Calculations on Mo_Al at the Σ5(210)[001] STGB in RuAl (CsCl structure) (with 0.84 solute atoms per square nanometre) with DFT-PBEsol (remark: not checked against measurements; the solute's site lies off the boundary plane) yield a segregation energy from the same sort of site in bulk RuAl (negative if bound) (most stable site) of -0.10 eV.